Calculations on intermetallic La2Pt3InGa4 (space group P-4m2, No. 115) with r2SCAN yield a mean Bader basin volume (La) of 21.8 Å³, a mean Bader basin volume (Pt) of 25.6 Å³, a mean Bader basin volume (In) of 20.7 Å³ and a mean Bader basin volume (Ga) of 15.5 Å³.